At the MACE-MPA-0 (machine-learned potential) level, CaAuZn2Sn in I4mm shows an E_f of -0.41 eV atom⁻¹. According to PBEsol, ordered Na2S0.5Se0.5 in P4/mmm has an E_f of -1.05 eV atom⁻¹. At the r2SCAN+D3(BJ) level, MgHgZn3Se5 in R3m (remark: doubtful: it includes the strain energy of another functional's geometry) shows an E_f of -0.81 eV atom⁻¹. At the TM level, SrMgAg2Si2 in P-3m1 shows an E_f of -0.22 eV atom⁻¹. According to PET-OMAD-S (machine-learned potential), CsSrScI6 in P312 has an E_f of -1.62 eV atom⁻¹. According to PBEsol, Ta3MoAsP3 in Amm2 has an E_f of -0.84 eV atom⁻¹. According to HSE06, In7PSb6 in I-4m2 (remark: doubtful: it includes the strain energy of another functional's geometry) has an E_f of -0.22 eV atom⁻¹. At the BEEF-vdW level, H-phase Ti2AlN (remark: doubtful: it includes the strain energy of another functional's geometry) shows an E_f of -1.13 eV atom⁻¹. According to PBEsol, MnFe2In3 in Cmmm has an E_f of 0.25 eV atom⁻¹. According to HSE06, ScNiAl2 in Cmcm has an E_f of -0.72 eV atom⁻¹. According to PBEsol, TiGe3C4 in P3m1 has an E_f of 0.29 eV atom⁻¹. According to LDA, MgIn2Se4 in I-42m has an E_f of -0.71 eV atom⁻¹. According to PBEsol, Hf2PtPd in P4/mmm has an E_f of -0.80 eV atom⁻¹. According to LDA, PbAs2S4 in R-3m has an E_f of -0.29 eV atom⁻¹. According to PBEsol, Ti3Al5 in Pmmm has an E_f of -0.42 eV atom⁻¹. According to vdW-DF2, LaZn4Pd in F-43m (remark: doubtful: it includes the strain energy of another functional's geometry) has an E_f of -0.35 eV atom⁻¹.